First-principles data

Calculations on the complex formed by substitutional Pt and substitutional Sb in diamond cubic Si (Fd$\bar{3}$m, cubic) (charge 0, spin 1/2, about Cs symmetry, nucleus: Si with 4 Si at 2.35 to 2.36 Å, 5.91 Å from the atom with the most spin, mean of 2 alike) with HSE (remark: the isotropic part lacks core polarization) yield a smallest-magnitude principal value of the ²⁹Si hyperfine tensor of -21.0 MHz, a ²⁹Si principal hyperfine coupling constant (intermediate in magnitude) of -21.6 MHz and a largest-magnitude principal value of the ²⁹Si hyperfine tensor of -32.6 MHz.